Ba₂Au₄In₃Sn (space group P4̄m2, tetragonal) by DFT (r2SCAN) → perceptual lightness L* 85, a* -1, yellowness (b*) 7, C* value in CIELAB color space 7
Rb4NaCe3S8 (space group R-3m) by r2SCAN+rVV10 → volume 28.4 Å^3/atom
Y₆SbP₂S₃ (space group C2/m, monoclinic) by DFT (r2SCAN) → C44 84.1 GPa, C55 47.3 GPa, C66 45.0 GPa, C15 17.4 GPa, C25 -9.0 GPa, C35 -6.5 GPa
Sc₄Pd₂Ag (space group R3̄m, rhombohedral) by DFT (r2SCAN) → dNN(Sc–Pd) 2.76 Å, dNN(Sc–Ag) 2.91 Å
RbNbMoO₆ (space group P3, trigonal) by hybrid DFT (HSE06) → calculated minimum direct band gap 4.71 eV, calculated band gap with SOC 4.59 eV
Y₂GaSi₃ (space group Imm2, orthorhombic) by DFT (r2SCAN) → DOS(EF) 0.34 per eV per atom
Na₂AgCrCl₆ (space group P2₁/c, monoclinic) by r2SCAN+U → energy above the convex hull 9 meV atom⁻¹, mass density 3.17 g/cm³
Zr4AgIn (space group Cmmm) by DFT (r2SCAN) → C11 108 GPa, C12 92.7 GPa, C13 73.6 GPa, C22 128 GPa, C23 93.0 GPa, C33 109 GPa
Rh₂ZnIn₅ (space group P4₂/m, tetragonal) by DFT (r2SCAN) → G-modulus 44.0 GPa, E-modulus 114 GPa, Poisson coefficient 0.29, mass density 8.18 g/cm³, K 91.8 GPa, universal anisotropic index 0.46
CaTiPt (space group P4/nmm, tetragonal) by DFT (r2SCAN) → R at λ = 450 nm 34 %, R at λ = 550 nm 41 %, R at λ = 633 nm 51 %, R at λ = 650 nm 51 %
MgIr₄B₄ (space group P4₂/nmc, tetragonal) by DFT (r2SCAN) → distance between nearest boron atoms 1.90 Å, dNN(Ir–B) 2.18 Å, dNN(Mg–Ir) 2.80 Å
MgIrIn (space group Fddd) by DFT (r2SCAN) → density of states at the Fermi level with spin-orbit coupling 0.37 per eV per atom
Sr2Ag4Al3 (space group Fmmm) by DFT (r2SCAN) → strontium electric field gradient (Vzz) 1.84 ×10²¹ V/m², (Vxx − Vyy)/Vzz at the Sr site 0.49, magnitude of CQ(Sr) 13.6 MHz, highest pure quadrupole resonance frequency of strontium 2.22 MHz, silver electric field gradient (Vzz) -5.54 ×10²¹ V/m², (Vxx − Vyy)/Vzz at the Ag site 0.86
Y₂Rh₄Ga₃Ge (space group P4̄m2, tetragonal) by DFT (r2SCAN) → absorptive part of the interband relative permittivity at 3 eV 9.7, absorptive part of the interband relative permittivity at 5 eV 6.7
RbU(BO₃)₂ (space group R3̄, rhombohedral) by r2SCAN+U → rubidium 4p occupation number per atom 6.0, VBM-referenced center of mass of the occupied Rb 4p partial DOS -9.07 eV, uranium 6d occupation number per atom 1.6, VBM-referenced center of mass of the occupied U 6d partial DOS -4.23 eV, uranium 5f occupation number per atom 2.5, VBM-referenced center of mass of the occupied U 5f partial DOS -1.52 eV
KLaZrO₄ (space group P4̄2₁m, tetragonal) by hybrid DFT (HSE06) → calculated minimum direct band gap 5.26 eV, calculated band gap with SOC 5.22 eV